Calculated properties

Compound; Symmetry; Theory; E_form [eV/atom]
FeO2; Pa-3; r2SCAN+U; -1.09
CeTa2O6; P-1; GGA-PBE; -2.94